AuH₄LiRb₂ [Fddd] was studied in DFT-r2SCAN, where its me*[100] equals 0.30 m₀, its electron m* (∥ b) equals 0.53 m₀ and its conduction-band effective mass along c equals 0.59 m₀.
Within DFT-r2SCAN, AlLaO₈V₂ [P3̄m1] is found to have a stiffness coefficient c11 of 190 GPa, a stiffness coefficient c12 of 107 GPa, a stiffness coefficient c13 of 70.5 GPa, a stiffness coefficient c33 of 186 GPa, a stiffness coefficient c44 of 40.1 GPa and a stiffness coefficient c14 of 13.7 GPa.
BaIr₅Si₃ [Cmcm] was studied in DFT-r2SCAN, where its Fermi-level density of states equals 0.59 per eV per atom.
Experiment gives NH4HCO3 (Pccn) a density of 1.59 g/cm³ (288 to 298 K). NH4HCO3 [Pccn] was studied in r2SCAN+rVV10, where its shear modulus equals 7.4 GPa, its modulus of elasticity in tension equals 20.1 GPa, its ν equals 0.37, its crystallographic density Dx equals 1.64 g cm⁻³, its bulk modulus of elasticity equals 21.9 GPa and its AU equals 6.3.
CrF₆InV [P312] was studied in r2SCAN+U, where its site-projected magnetic moment of Cr equals 2.45 Bohr magnetons and its site-projected magnetic moment of V equals 2.27 Bohr magnetons.
C₄CoLa₂ [Ibam] was studied in DFT-r2SCAN, where its plasma energy ħω_p equals 2.06 eV, its Fermi velocity vF (rms) equals 3.15 ×10⁵ m/s, its electrical resistivity times electron MFP equals 39.1 ×10⁻¹⁶ Ω m², its minimum plasma frequency equals 1.82 eV, its maximum plasma frequency equals 2.41 eV and its ρ0λ along the best axis equals 29.1 ×10⁻¹⁶ Ω m².
Within DFT-r2SCAN, GeMn₂W [I4/mmm] is found to have an absorption cross section per particle volume (C_abs/V) for a small sphere immersed in water, 400 to 700 nm of 13 μm²/μm³ and an absorption cross section per particle volume (C_abs/V) for a small sphere immersed in water, 700 to 1350 nm of 4.0 μm²/μm³.
K6H2ClF3 [C2/m] was studied in DFT-r2SCAN, where its conduction-band density-of-states effective mass equals 0.91 m₀, its CB effective density of states at 300 K equals 2.2e+19 cm⁻³, its splitting between the lowest and second-lowest conduction bands equals 0.70 eV, its hole effective mass equals 8.2 m₀, its effective hole mass for density of states calculations equals 16 m₀ and its VB effective density of states at 300 K equals 1.6e+21 cm⁻³.
Au₂NbTa₂ [I4/mmm] was studied in DFT-r2SCAN, where its unscreened plasma energy of the conduction electrons equals 4.10 eV, its smallest eigenvalue of the unscreened plasma frequency tensor equals 3.34 eV, its first (lowest) plasmon energy equals 15.88 eV, its opaque-surface solar absorptance α_sol equals 45 %, its light transmittance τv of a 10 nm layer equals 19 % and its hyperbolic window width equals 0.00 eV.
Y8Ge5Sb [I-4] was studied in DFT-r2SCAN, where its log-log slope of magnetic moment versus volume equals 4.55 and its bulk modulus of elasticity equals 69.8 GPa.
Within DFT-r2SCAN, InN₃Y₄ [P6₃/mmc] is found to have a perceptual lightness L* of 64, a CIE 1976 a* coordinate of 3, a CIE 1976 b* coordinate of 13 and a CIELAB chroma C* of 13.
BaH₆LaMn [F4̄3m] was studied in DFT-r2SCAN, where its occupation n_5p per Ba atom equals 5.9, its Ba 5p-band center vs. VBM (occupied states) equals -13.09 eV, its occupation n_5d per La atom equals 1.8, its La 5d-band center vs. VBM (occupied states) equals -3.50 eV, its occupation n_4f per La atom equals 0.2 and its La 4f-band center vs. VBM (occupied states) equals -2.21 eV.
CuIrMgZn [F4̄3m] was studied in DFT-r2SCAN, where its Fermi-level density of states equals 0.32 per eV per atom.
Zr5Ir6Zn [Immm] was studied in DFT-r2SCAN, where its absorption cross section per particle volume (C_abs/V) for a small sphere immersed in water, 400 to 700 nm equals 12 μm²/μm³ and its absorption cross section per particle volume (C_abs/V) for a small sphere immersed in water, 700 to 1350 nm equals 4.6 μm²/μm³.
Cr₄InMnS₈ [F4̄3m] was studied in DFT-r2SCAN, where its stiffness coefficient c11 equals 115 GPa, its stiffness coefficient c12 equals 67.1 GPa and its stiffness coefficient c44 equals 43.2 GPa.
Within r2SCAN+U, AlCrV2O6 [R3] is found to have a stiffness coefficient c15 of 23.4 GPa.
HfS₈Y₆ [Fm3̄m] was studied in DFT-r2SCAN, where its Y-site Vzz equals -0.49 ×10²¹ V/m², its EFG asymmetry parameter η at the Y site equals 0.34 and its Hf-site Vzz equals 0.00 ×10²¹ V/m².
Within DFT-r2SCAN, Ca5Pt2Ag2 [Cmce] is found to have a mean atomic volume of 25.9 Å^3/atom.
CoRhY₄ [C2/c] was studied in DFT-r2SCAN, where its computed band-gap energy equals 0.00 eV.
Within r2SCAN+rVV10, Ba₂GaS₅Sc [Cmc2₁] is found to have a convex hull distance ΔE_hull of 17 meV/atom, a cohesive energy (E_coh) of 5.02 eV atom⁻¹ and a crystallographic density Dx of 4.08 g cm⁻³.
Within DFT-r2SCAN, Al₇Ga₆Y₄ [Im3̄m] is found to have an average volume of yttrium atoms by Bader partitioning of 16.0 Å^3, an average volume of gallium atoms by Bader partitioning of 24.9 Å^3 and an average volume of aluminum atoms by Bader partitioning of 15.6 Å^3.
Within DFT-r2SCAN, Cr₄PdRu [F4̄3m] is found to have an average Cr Bader charge of 0.36 e, an average Ru Bader charge of -0.68 e and an average Pd Bader charge of -0.74 e.
Within DFT-HSE06, Rb2UPuS4 [P2/m] is found to have a computed minimum direct band gap of 0.64 eV.
NiCu2Zn6 [P-3m1] was studied in DFT-r2SCAN (remark: metallic, and in good metals electrons carry most of the heat), where its K/G equals 2.98, its speed of sound (longitudinal) equals 4.65 km s⁻¹, its vt equals 2.24 km s⁻¹, its mean acoustic wave velocity equals 2.51 km s⁻¹, its T_Debye equals 320 K and its minimum lattice thermal conductivity equals 0.93 W/(m·K).
Li₄ScSe₈Tm₃ [R3̄m] was studied in DFT-r2SCAN, where its E_form equals -1.92 eV atom⁻¹.
Ni₂O₆PbSc [R3] was studied in r2SCAN+U, where its magnitude of the Ni spin magnetic moment with spin-orbit coupling equals 1.46 Bohr magnetons and its net μ_spin (SOC) equals 3.00 μB per formula unit.
Within DFT-r2SCAN, InMg₄Sn₃ [Pmmm] is found to have a wavelength at the reflectance minimum of 720 nm and a reflectance R(λ_dip) of 62 %.
Within r2SCAN+rVV10 shifted to the HSE06 gap, As₄Ga₄HgSe [R3m] is found to have a computed onset–gap separation (E_onset − E_gap) of 0.11 eV, a direct-transition absorption onset at α = 10 × 10⁴ cm⁻¹ of 2.34 eV, a direct absorption coefficient at 589 nm of 6.8 per μm and a photovoltaic efficiency limit of a 0.5 μm film from direct optical transitions of 27.8 %.
Within r2SCAN+U, Cs2UI2Br4 [I4/mmm] is found to have a site-projected magnetic moment of U of 1.94 Bohr magnetons.
Cu₇Mn₁₁O₂₄ [C2/m] was studied in r2SCAN+U, where its E_form equals -1.58 eV atom⁻¹.
ClO₃SeYb [Pnma] was studied in DFT-r2SCAN, where its average Yb Bader charge equals 2.22 e, its average Se Bader charge equals 2.14 e, its average Cl Bader charge equals -0.75 e and its average O Bader charge equals -1.20 e.
YWN3 [Cmcm] was studied in DFT-r2SCAN, where its effective mass of electrons equals 0.74 m₀.